DFT results

Crystal, Symmetry, Theory, Volume [Å³ per atom]
Mn₂La₂Br, P6₃/mmc, DFT (r2SCAN), 27.4
TaAc₂LiO₆, I4/m, DFT (r2SCAN), 13.2